Compound	Symmetry	System	Functional	Remark	Result
V_O + 2 F near the amorphous SiO2/amorphous InGaZnO4 interface, model 2	-	in the amorphous SiO2, 0.5 Å away from interface 2	HISS	one site in one model; includes a wider rearrangement of the stack; not checked against measurements	ΔE of the passivation reaction with F2 molecules as reference, E_F = midgap of a-InGaZnO4 (ΔE < 0 exothermic) -6.38 eV; energy change on passivating with 2 HF and liberating H2 (negative if exothermic), E_F at mid-gap of amorphous InGaZnO4 -0.30 eV
gaseous Se(NCO)2	-	name: bis(isocyanato)selenium	binary-encounter-Bethe (BEB) theory on Hartree-Fock orbitals with an ωB97M-V threshold	not checked against measurements	maximum total electron-impact ionization cross section 11.2 Å²; position of the maximum in the electron ionisation cross-section 86 eV
clean monoclinic HfO2(-111) surface	-	F atom (bonded to Hf of the surface; F-surface Hf 2.03 Å) of reacted NF3 (split into NO (with O from the slab, with no bond to the surface) and 3 × F (on Hf)), surface concentration Γ = 0.76 nm⁻²	r²SCAN on r²SCAN+rVV10 geometries	other products may be lower	atoms-in-molecules (AIM) charge on F in the ground state -0.66 e; Bader atomic charge q(F) in the core-hole final state, hole charge counted 0.01 e; adsorbate's uptake of Bader electrons in response to core ionisation (overstates the charge transfer) 0.36
bare Ru(0001) surface	-	reaction HfCp(NMe2)3 → Hf(C5H5)(NMe2)2* + NMe2* (HfCp(NMe2)3 = (cyclopentadienyl)tris(dimethylamido)hafnium) at a full inhibitor layer of bis(dimethylamino)dimethylsilane (bound by SiMe2(NMe2)2 → SiC6H17N2* + ½ H2; 1.9 per nm²), at a gas pressure of 10 Pa, in a 1.57 nm² simulation cell	transition-state theory on optB88-vdW//r²SCAN+rVV10	not checked against measurements; an unconfirmed saddle; the inhibitors move aside, over an unknown barrier; with estimated vibrations	log10 k_fwd (k_fwd in s⁻¹, adsorbed reactant) at 250 °C -19.5
tetragonal O2Zr	No. 137	tetragonal structure, in shear on (010) along [100], other stresses relaxed	DFT (PBEsol)	past the first instability in r2SCAN	true shear stress τ at γ = 10.5% 16.3 GPa; true shear stress τ at γ = 14% 20.4 GPa; true shear stress τ at γ = 17.5% 23.4 GPa; true shear stress τ at γ = 19.8% 24.1 GPa; true shear stress τ at γ = 21% 24.1 GPa; true shear stress τ at γ = 21.9% 23.5 GPa
zinc-blende InP	F-43m	interstitial Au, in the growth that favours it most, with chemical potentials relative to the elements of -0.04 eV for Au	r²SCAN+rVV10 with HSE06 band edges	a lower state may be missing; not checked against measurements	ΔE_f(q = +1) with the Fermi energy at the VBM 1.10 eV; ΔE_f(q = -1) with the Fermi energy at the VBM 4.12 eV; defect formation enthalpy with the Fermi energy at midgap 1.81 eV
tetragonal (P42/nmc) Hf0.5Zr0.5O2 with La on 18.8% of the cation sites and compensating vacancies on 4.69% of the O sites	-	stress-free, one quasi-random Hf13Zr13La6O61 cell	r²SCAN+rVV10	the tetragonal cell is distorted, and is tetragonal only on average; nearer to cubic than to tetragonal	average volume per cation 35.06 Å3
La-doped wurtzite Al0.75Sc0.25N with La on 16.7% of cation sites	-	(0001) layer biaxially strained by -2%, one Al28Sc12La8N48 quasirandom cell, no configurational averaging	DFT (PBEsol)	the same calculation in r2SCAN+rVV10 missed its lab check	ε_∞ perpendicular to c 6.28; electronic contribution-only relative permittivity ε_∞,33, 3 ∥ c 6.42